First-principles data

hybrid DFT (HSE06) gives the complex formed by F replacing C and a missing C atom in 4H-SiC (most stable configuration of each charge state) (remark: a charge isn't stable at this strain; not checked against measurements) an ε(0/-1) − E_VBM at ΔV/V = -1.5% (hydrostatic) of 2.209 eV, a CTL (0/-1) referenced to the valence band edge, -2% in-plane biaxial strain on (001) of 2.200 eV and a CTL (0/-1) from the valence band edge at -1% strain, [100] uniaxial loading, most favourable orientation of 2.189 eV.